Simulation summary

gamma-Ge3N4 in Fd-3m, C substituting for N, 1 in 16 / PBE+D3(BJ) (remark: doubtful) / net spin magnetic moment per cell: 0.500 μ_B / largest atomic spin magnetic moment: 0.220 μ_B